amorphous HfO2 with 6.7 F per nm², bis(ethylcyclopentadienyl)ruthenium adsorbed on a full inhibitor layer of aniline (bound by aniline → aniline*; 3.3 per nm²), less one molecule per cell,, 1.19 nm² cell
functional: optB88-vdW//r²SCAN+rVV10
remark: not checked against measurements; one patch of a glass that a learned potential made; the slab has a lower form
energy change on adsorption of the intact molecule (negative if bound): -1.37 eV

TiN(100) (clean surface), reaction [C2H5S]* + Mo(CO)6 → [C2H5S]Mo(CO)5* + CO at a full inhibitor layer of diethyl sulfide (bound by Et2S → C2H5S* + C2H5*; 2.2 per nm²), less one molecule per cell,, 1.78 nm² cell
functional: rev-vdW-DF2//r²SCAN+rVV10
remark: not checked against measurements
reaction energy before product desorption, relative to the separated reactants: -0.35 eV
ΔE_rxn (separated reactants → separated products): -0.36 eV

W(110) surface covered by half a monolayer of oxygen on triply coordinated sites in a (2×1) pattern, reaction [C4H9S]* + Ru(EtCp)2 → EtCp* + [C4H9S]Ru(EtCp) (Ru(EtCp)2 = bis(ethylcyclopentadienyl)ruthenium) at a full inhibitor layer of butanethiol (bound by BuSH → C4H9S* + ½ H2; 5.3 per nm²), 1.70 nm² cell
functional: r²SCAN+rVV10
remark: not checked against measurements; an inhibitor lifts off the surface, over an unknown barrier; from a constrained structure, not a true saddle
energy of the transition state with respect to the separated reactants: 6.21 eV
activation energy from the adsorbed state: 6.86 eV